Simulation summary

At the DFT-HSE06 level, an Al_{P}⁰ center (site 3 of 4) in Ga3AlN2P2 (#1) (32-atom cell) shows a calculated electronic gap between occupied and empty levels of 0.000 eV. According to DFT-PBEsol, Ru4Rh5 (#139) has a volume of 13.4 A^3/atom. According to DFT-PBEsol, Ag substituting for Mg in MgCdZn2Se4 (I-42m) (1 in 5) has a calculated maximum gap around the Fermi energy of 1.007 eV and a calculated electronic gap between occupied and empty levels of 0.000 eV. At the DFT-HSE06 level, Mg2Hg4MnZnTe8 (#121) shows a density of 6.131 g/cm3, an average nearest-neighbour interatomic distance of 2.768 Å, a lattice parameter along the a axis of 6.481 Å, a lattice parameter c of 25.69 Å, an average distance d_avg from Zn to the 4 nearest atoms of 2.682 Å and an average distance d_avg from Mn to the 4 nearest atoms of 2.773 Å. At the DFT-HSE06 level, the (0001) surface plane of MgNiO3 (#148) (18.0 Å film) shows an average nearest-neighbour interatomic distance of 1.865 Å, a slab thickness d between the centres of the outermost atoms of 15.74 Å and a minimum atomic pair distance r_min of 1.813 Å. At the DFT-HSE06 level, the (11-20) surface plane of MgCd3STe3 (#160) (11.2 Å film) shows a calculated bandgap of 2.26 eV. According to PBEsol+DMFT, HoTiGe (#129) has a highest long-lived on-site d-electron moment in the paramagnetic (PM) phase of 0.324 Bohr magnetons, a highest instantaneous on-site magnetic moment of the d electrons of 1.659 Bohr magnetons and a ratio of the quasiparticle effective mass to the band mass of 1.225. At the r²SCAN+rVV10 level, the (101) surface of Ti4IrCo (P4/mmm) (11.5 Å film) shows a work function of 3.28 eV. According to r²SCAN+SOC, Ta3Nb4Rh (#123) has a DOS near EF (about ±0.2 eV) of 0.934 states/eV per atom. According to DFT-PBEsol, ordered W1.5Mo1.5Pt (#99) has a DOS near EF (about ±0.4 eV) of 0.805 states/eV per atom. At the MACE-MPA-0 (machine-learned potential) level, Zn5SSe3Te (#160) shows a softest optical mode frequency at q = 0 (negative if unstable) of 31.80 cm-1. At the DFT-PBEsol level, PtNi2CuAl4 (#47) shows a DOS near EF (about ±0.4 eV) of 0.324 states/eV per atom. At the DFT-PBEsol level, the (11-20) surface plane of Ce2In (#194) (10.7 Å film) shows a magnetic moment of 0.51 μB per atom. At the DFT-HSE06 level, the (100) surface plane of CoPdSi (#129) (3.5 Å film) shows a calculated bandgap of 0.00 eV. At the DFT-HSE06 level, HgIn4P4S (R3m) shows a calculated smallest valence-to-conduction band gap at the same k-point of 1.126 eV. According to DFT-r2SCAN, infinite-layer CaCuO2 has a volume of 11.7 A^3/atom. At the HISS level, La2CuGa4Al3 (#21) shows a DOS near EF (about ±0.4 eV) of 0.216 states/eV per atom. According to DFT-r2SCAN, MgTe (#36) has an average electron effective mass of 0.19 m0. At the PET-OMat-S (machine-learned potential) level, Ti2Nb4Ni9 (#8) shows a Hill shear modulus of 48.31 GPa, an E_Hill of 132.9 GPa, a highest Γ-point phonon frequency of the simulation cell of 255.7 cm-1, an energy relative to the composition-weighted average of Ti2Ni3 and Nb2Ni3 in their C2/m forms of 3.371 meV/atom, a Voigt-Reuss-Hill Poisson ratio ν_VRH of 0.375 and a vL (polycrystal) of 5.426 km s⁻¹. At the revTPSS level, a Co_{Sb}⁰ center in CoSb2O6 (#162) (27-atom cell, from the pure elements) (remark: not the ground state; doubtful: it includes the strain energy of another functional's geometry) shows a ΔEf of 2.92 eV. At the SevenNet-l3i5 (machine-learned potential) level, Zr8Bi (I4/mmm) shows a softest optical mode frequency at q = 0 (negative if unstable) of 51.00 cm-1. At the DFT-HSE06 level, Ti2NbAl3 (P-3m1) (remark: doubtful: it includes the strain energy of another functional's geometry) shows a ΔHf of -0.32 eV/atom. According to vdW-DF-cx, a Nb_{Te}⁰ center in Nb3Te2 (#139) (25-atom cell) has a DOS near EF (about ±0.4 eV) of 0.670 states/eV per atom. According to MGGAC, Ca4Tl4S4BrCl3 (#160) has a calculated bandgap of 2.90 eV. According to SOGGA, Ni2Pd4Ge3 (#38) has a ΔHf of -0.47 eV/atom. At the DFT-r2SCAN level, In2Ga2AlAs5 (I-4m2) shows a lattice parameter along the a axis of 4.127 Å and a lattice parameter c of 29.30 Å. According to GAM, a (110) film of Sc2ZnGa (about 9 Å thick, with Au for the outermost Ga) has a work function of 3.80 eV. At the HISS level, the (110) surface of Ti5Ni3 (P4/mmm) (8.4 Å film) shows a DOS near EF (about ±0.2 eV) of 0.617 states/eV per atom. According to DFT-r2SCAN, a Zr_{Ti} center (site 2 of 2) in Ti8GaC4 (#87) (12.5% Zr) has a DOS near EF (about ±0.4 eV) of 0.553 states/eV per atom. According to DFT-HSE06, a slab cut parallel to the (110) plane of Pd2AuZn (about 9 Å thick, with Cu for the outermost Au) has a work function of 4.51 eV. At the DFT-HSE06 level, the (110) surface plane of Mg3RhCu2 (#123) (6.6 Å film) (remark: doubtful) shows a work function of 4.00 eV. At the rVV10 level, SnWMoS6 (#8) shows a calculated smallest valence-to-conduction band gap at the same k-point of 0.312 eV.